Calculations on a sheet of 4H-CdI2 (P63mc) (3 layers) with r2SCAN+D4 yield an E$_{vac}$ − E$_{CBM}$ of 3.87 eV. Calculations on the (110) L10 CoNi surface (No. 123) (5.1 Å thick film) with DFT (PBEsol) yield an average nearest-neighbour interatomic distance of 2.401 angstrom, an extent of the slab's atomic coordinates along the surface normal of 3.387 angstrom and a separation of the closest pair of atoms of 2.393 angstrom. With DFT (PBE), we obtain for Sc substituting for Zr (site 2 of 2) in HfZr3O8 (Pmm2) (1 in 6) a lattice constant a of 3.624 angstrom, a lattice parameter b of 7.268 angstrom, a cell parameter along the c axis of 5.223 angstrom, an average of the 4 shortest interatomic distances from the doping site of 2.104 angstrom and a change in average atomic volume of -0.046 %. With DFT (PBEsol), we obtain for the (110) AlAsW surface (No. 107) (9.3 Å thick film) a WF of 4.22 eV.